At the r²SCAN+rVV10 level, WHfTe3S (Cm) (remark: doubtful: the cell and its end members may not have kept one structure) shows a mixing enthalpy with respect to Cm WHfTe₄ and Cm WHfS₄ of 25.30 meV/atom.